Calculations on HfNi8 (space group I4/mmm) with DFT (r2SCAN) yield an electronic DOS in a window of about ±0.2 eV centered on the Fermi energy of 0.958 states/eV per atom, a spin polarization around the Fermi energy of -66.47 % and a maximum local spin moment of 0.496 μB. With MACE-MPA-0 (machine-learned potential), we obtain for Ti4C3O (space group Pm-3m) a bulk modulus B of 292 GPa. With DFT (r2SCAN), we obtain for a neutral vacant tungsten site (site 4 of 4) in TaW4MoN6 (space group #156) (simulation box of 48 atoms) a mean radial shift ⟨Δr⟩ of the defect's first neighbours (negative if inward) of 0.007 Å and a maximum host-atom displacement of 0.197 Å. With hybrid DFT (HSE06), we obtain for a neutral gold-on-silver antisite (next to 3 Ag, 6 Au and 3 In) in Au5Ag4In3 (space group #8) (simulation box of 36 atoms) (remark: doubtful) an electronic DOS in a window of about ±0.4 eV centered on the Fermi energy of 0.218 states/eV per atom.